crystal & symmetry & method & density of states N(E) averaged over approximately E_F ± 0.4 eV [states/eV per atom] \\
\hline
LaAg4Sn & F-43m, #216 & TPSS & 0.505 \\